First-principles data

[r2SCAN+rVV10] polar o-HfO2 with 3.12% of the cations replaced by Be and 1.56% of the O sites left vacant as compensation, film constrained in plane to the (001) net of the polar phase, biaxially strained by +2%, own lowest-energy orientation, alloy modeled by one Hf31BeO63 SQS: average Bader charge of Be = 1.76 e, average Bader charge of Hf = 2.73 e, average Bader charge of O = -1.37 e